{"formula": "a-InGaZnO₄", "case": "In atom (neighbours O at 2.07, 2.12, 2.13, 2.16 and 2.18 Å; nearest metal Zn at 3.19 Å; 4.91 Å from the defect) at an O vacancy holding one H (charge 0; as H on metal; the missing O was bonded to 2 In and 1 Zn; nearest metals In at 2.0 Å, In at 2.0 Å, Zn at 2.2 Å, Ga at 2.9 Å and Ga at 3.0 Å)", "xc": "DFT (r2SCAN)", "remark": "not checked against measurements; a learned potential made the glass; it may ionize in a larger cell; this method's Ga and In couplings were 30 to 70% too small in two measured radicals; the isotropic part lacks core polarization; this form is never the stable one in HSE06", "a_iso(¹¹⁵In) [MHz]": 66.2, "principal ¹¹⁵In hyperfine coupling constant of least magnitude [MHz]": 64.2, "principal ¹¹⁵In hyperfine coupling constant of intermediate magnitude [MHz]": 64.6, "largest-magnitude principal value of the ¹¹⁵In hyperfine tensor [MHz]": 69.8}
{"formula": "a-In-Ga-O (cation ratio In:Ga = 1:5)", "case": "In atom (bonded to 6 O; 3.67 Å from the defect) at an O vacancy holding two H (charge 0; as two H on metals; the missing O was bonded to 3 Ga; nearest metals Ga at 2.0 Å, Ga at 2.1 Å, Ga at 2.5 Å, Ga at 3.4 Å and In at 3.5 Å)", "xc": "DFT (r2SCAN)", "remark": "such values missed their lab check, which had only other elements; a learned potential made the glass", "indium-115 quadrupolar coupling C_Q [MHz]": -259, "electric field gradient asymmetry parameter": 0.72}
{"formula": "ZnSe", "case": "B substitutional on Se (B_Se)", "xc": "hybrid DFT (HSE06)", "B–Se nearest-neighbour bond length for charge +3 [Å]": 1.98, "B off-site displacement, q = +3 [Å]": 2.39}
{"formula": "amorphous indium gallium zinc oxide with an atomic ratio of In:Ga:Zn = 1:1:4", "case": "Ga atom (bonded to 4 O; 3.71 Å from the defect) at an O vacancy (charge 0; the missing O was bonded to 1 Ga and 2 Zn; nearest metals Ga at 1.5 Å, Zn at 1.7 Å, Zn at 2.2 Å, Zn at 3.1 Å and Zn at 3.2 Å)", "xc": "DFT (r2SCAN)", "remark": "such values missed their lab check; a learned potential made the glass", "⁷¹Ga quadrupole coupling constant (C_Q) [MHz]": 14.7, "electric field gradient asymmetry parameter": 0.83}
{"formula": "elementary step HCHO* → HCO* + H* on the Al/Cu-terminated θ-CuAl₂(101) surface", "xc": "optB88-vdW//rev-vdW-DF2", "remark": "not checked against measurements; the surface itself rearranges", "energy change of the surface reaction, each species adsorbed on its own [eV]": 0.55}
{"formula": "amorphous In-Zn oxide (In:Zn = 2:1)", "case": "O atom (bonded to 1 In and 3 Zn at 1.97 to 2.22 Å), defect-free, quenched sample 4", "xc": "r2SCAN with semicore states", "remark": "such values missed their lab check; a learned potential made the glass; the sign means little, as η is near 1", "electric quadrupole coupling constant C_Q of the O-17 nucleus [MHz]": -1.88}
{"formula": "Si₂₈B₆P₄O₇₅ glass (a borophosphosilicate with Si, B and P in the atomic proportions 14:3:2)", "case": "reaction Si-O + HBr → Si-Br + H-O of one molecule with one Si-O bond, at one 1.62 Å bond selected for a low transition-state energy, attacked Si coordinated by 4 O, leaving O by 1 B and 1 Si, Si–O–B angle 123°", "xc": "transition-state theory on r2SCAN+rVV10", "remark": "not checked against measurements; the glass is a bond-switching model; rough, as the saddle's unstable mode wasn't resolved; a higher saddle may lie on the way; no tunnelling or back reaction", "log10 prefactor (s⁻¹, incl. ZPE term, 25 °C)": 10.3, "log10 of the rate constant in s⁻¹ from the pre-reaction complex at 400 °C": 3.2, "log₁₀ of the pseudo-first-order rate constant per bond in s⁻¹, in equilibrium with gas at 1 bar and 400 °C": -1.7, "log10 prefactor (s⁻¹, incl. ZPE term, 400 °C)": 11.1, "log10 of the rate constant in s⁻¹ from the pre-reaction complex at 900 °C": 6.8, "log₁₀ of the pseudo-first-order rate constant per bond in s⁻¹, in equilibrium with gas at 1 bar and 900 °C": 1.2}
{"formula": "post-reactive complex in the gas-phase reaction of Si(OCH₃)₃(OH) with H₂O to give Si(OCH₃)₂(OH)₂ and CH₃OH", "case": "singlet spin state", "xc": "r2SCAN-D4//ωB97X-D3(BJ)", "remark": "not checked against measurements", "enthalpy relative to the separated reactants at 298 K [kJ/mol]": -34.0}
{"formula": "α-cristobalite SiO₂(101) surface with 4.9 single silanol groups per nm²", "case": "band of the symmetric C-H stretch of CH3 bonded to Si (2 modes per cell) at the reacting site after the step O-H* + SiMe3(OEt) → O-SiMe2(OEt)* + CH4, 1.6 nm² supercell", "xc": "r2SCAN+rVV10", "remark": "not checked against measurements; the product may have lower forms", "surface-normal component of the infrared intensity per cell [km/mol]": 3.9}
{"formula": "β-Ga₂O₃", "sg": "C2/m, no. 12", "case": "Fe substitutional on Ga adjacent to a Hf substitutional on Ga (Fe_Ga–Hf_Ga), charge +1, spin 5/2, on the Ga site with 6 O at a mean 2.00 Å and the Ga site with 6 O at a mean 2.00 Å, about C1 symmetry, nucleus: Hf with 6 O at 2.01 to 2.15 Å, part of the defect, 3.13 Å from the atom with the most spin", "xc": "r2SCAN on HSE06 geometries", "atomic spin population (Voronoi partitioning) [electrons]": 0.002}
{"formula": "amorphous Al2SiO5", "case": "reaction Al-O + NH3 → Al-NH2 + H-O of one molecule with one Al-O bond, at one 1.8 Å bond picked as typical, with the attacked Al bonded to 4 O, and the leaving O to 3 Al at angles of 123° and 127° to the bond", "xc": "r2SCAN+rVV10", "remark": "barely checked against measurements; a learned potential made the glass; other bonds change too; probably about 0.2 eV too low, to judge by coupled cluster on molecules; the search is unsure in glasses with a metal; includes the molecule's move from another atom, where it may react more easily; the attacked bond doesn't fully break", "activation energy Ea from the lowest-energy pre-reaction state at the bond [eV]": 0.87}
{"formula": "one carbon atom introduced into the amorphous W₆₄B₂₀N₁₆ structure", "case": "in a single cell, highest saddle point of the easiest unbounded migration path, W neighbours at 1.95, 1.97, 2.04, 2.48 Å, ZPE-uncorrected", "xc": "PBEsol on rescaled r2SCAN geometries", "remark": "not checked against measurements; for H in metallic glasses such barriers are mostly above the measured ones; a learned potential made the glass", "activation energy for permeation per atom, referenced to carbon in diamond [eV]": 2.39}